First-principles data

| compound | system | functional | remark | change in the ferromagnetic slab's spin moment on coating [μB per molecule] |
|---|---|---|---|---|
| bare Ni(111) | ordered monolayer of the phosphonic acid C8H19O3P (R-PO(OH)2 → RPO3H* + ½ H2, R = octyl), 3.85 molecules per nm², 1 per cell | rev-vdW-DF2 | not checked against measurements; uncertain by about 0.2 μB | 0.2 |